Calculated properties

tantalum(II) oxide (Pm-3m, #221) by DFT (PBEsol) -> formation enthalpy -2.07 eV per atom
chalcopyrite As2BeSn (I-42d, #122) by DFT (r2SCAN) -> V/N 22.2 Å³ per atom